Task: estimate the vdW-DF3-opt2 result for the Cu$_{5}$Si (10$\bar{1}$0) surface (space group P$\bar{6}$2m) (15.2 Å film).
Answer: density of states N(E) averaged over approximately E$_{F}$ ± 0.2 eV 0.354 states/eV per atom